Computed values

LAK ΔSCF on r2SCAN geometries run on low-density non-crystalline InGaZnO4 (mass density 5.24 g/cm³), O atom (of a hydroxyl; neighbours Zn at 1.95 Å (which has 4 O), Zn at 2.07 Å (4 O), In at 2.35 Å (6 O); H at 0.969 Å; 0.97 Å from the defect) at interstitial H (charge +1; as a hydroxyl; nearest metals Zn at 2.4 Å, Zn at 2.5 Å, In at 2.7 Å, Ga at 3.5 Å and In at 3.6 Å) (remark: a learned potential made the glass; without the cell's charged background, about 0.2 eV higher per unit of positive charge) finished: O 1s core-level binding energy shift relative to the O average in the defect-free film = 2.17 eV
transition-state theory on r2SCAN+rVV10 run on amorphous Al2O3 with 7.2 OH per nm², reaction C11H19O2* + H* → Hthd at a full inhibitor layer of 2,2,6,6-tetramethyl-3,5-heptanedione (enol) (bound by Hthd + OH* → C11H19O2* + H2O; 1.8 per nm²), 1.11 nm² cell (remark: this method missed its lab check on layers' densities and losses; crowded by its periodic images; one patch of a glass that a learned potential made; the slab has a lower form) finished: common logarithm of the net per-site reaction rate in s⁻¹ at 150 °C, competition from other reactions ignored = -13.2, common logarithm of the net per-site reaction rate in s⁻¹ at 250 °C, competition from other reactions ignored = -7.0, common logarithm of the net per-site reaction rate in s⁻¹ at 350 °C, competition from other reactions ignored = -2.9, common logarithm of the net per-site reaction rate in s⁻¹ at 450 °C, competition from other reactions ignored = 0.0
HSE06 run on cubic yttrium(III) oxide, yttrium-site carbon (CY), Wyckoff 24d, CN = 6 (O), d_avg = 2.28 Å (remark: a charge may not be stable; the carriers may be the host's own; the host's gap may be too narrow; this method missed its lab check) finished: (2-/3-) defect level above the top of the valence band = 5.25 eV, (2-/3-) defect level below the bottom of the conduction band = 0.41 eV
B2GP-PLYP-D3(BJ)//ωB97X-D3(BJ) run on dissociative electron attachment to gas-phase V(O)H yielding VH⁻ + O (remark: not checked against measurements) finished: thermodynamic energy threshold E_thr at 0 K = 6.02 eV